tantalum disulfide, Bi_S in a sheet, 1 in 24 / optPBE-vdW / density of states within about 0.4 eV of the Fermi level 0.360 states/eV per atom
Zr2Pd9Ge in P4/mmm, No. 123, neutral Ge_Pd (site 2 of 4), 24-atom cell / DFT-HSE06 / density of states within about 0.4 eV of the Fermi level 0.398 states/eV per atom
Hf2V3Pt in R-3m, No. 166 / r2SCAN+rVV10 / density of states within about 0.4 eV of the Fermi level 0.784 states/eV per atom
TiNb2Mo5 in I4/mmm, No. 139, Ta_Ti, 1 in 4 / DFT-r2SCAN / density of states within about 0.4 eV of the Fermi level 0.706 states/eV per atom